r2SCAN + T-matrix and Boltzmann transport predicts that silicon vacancies in 3C-silicon carbide (q = +2, n_def = 1 × 10²⁰ cm⁻³, no scattering by free carriers) (remark: this method missed its lab check on dopants that give free carriers; the defect's scattering is probably a little low; may not be converged in the phonon mesh; the change in the bonds probably reaches beyond the atoms calculated; rough, as its electronic state depends on the k-points; a lower structure may have been missed; this charge state may not be the stable one) has a lattice thermal conductivity at 300 K (free paths limited by boundaries to 20 nm) of 26.4 W/(m K), a lattice thermal conductivity at 300 K (free paths limited by boundaries to 100 nm) of 51.3 W/(m K) and a lattice thermal conductivity at 300 K (free paths limited by boundaries to 1000 nm) of 83.4 W/(m K).